We ran HSE06 (relaxed in HSE06) on Cl interstitial in an amorphous Ga-Zn mixed oxide (Ga:Zn = 1:1 by moles of metal) (mean over sites, Fermi level at the conduction band minimum, against ½Cl$_{2}$) (remark: a learned potential made the glass; not checked against measurements) and found that its formation energy (charge -1) is -1.37 eV.